Computed values

RPBE on rescaled r2SCAN geometries run on TaN (space group Fm3̄m, No. 225), brittle cleavage parallel to the (111) crystallographic plane, cut between atomic planes 1.27 Å apart, with Ta outermost on one side and N on the other (remark: not checked against measurements; in r2SCAN the structure is unstable, or nearly so, even before it's strained; the slab has begun to turn into another phase) finished: unrelaxed work of separation (both surfaces combined) = 4.74 J/m2
PBEsol on rescaled r2SCAN geometries run on MoSi₂ (space group P6₂22, No. 180), brittle cleavage parallel to the (101̄1) crystallographic plane, C40 structure, a cut that shares one atomic plane's atoms between the two sides, with Si outermost on both sides (remark: not checked against measurements; may be of another magnetic state; treated as a metal, though r2SCAN gives it a small gap; this cut was chosen for its relaxed work, and a flat one may break fewer bonds) finished: unrelaxed work of separation (both surfaces combined) = 5.11 J/m2, ideal cleavage strength (rigid separation, estimated at the opening where the r2SCAN stress peaks) = 36.4 GPa
RPBE on rescaled r2SCAN geometries run on TaC (space group Fm3̄m, No. 225), brittle cleavage parallel to the (111) crystallographic plane, cut between atomic planes 1.29 Å apart, with C outermost on one side and Ta on the other (remark: not checked against measurements; may be of another magnetic state) finished: unrelaxed work of separation (both surfaces combined) = 8.98 J/m2, ideal cleavage strength (rigid separation, estimated at the opening where the r2SCAN stress peaks) = 63.7 GPa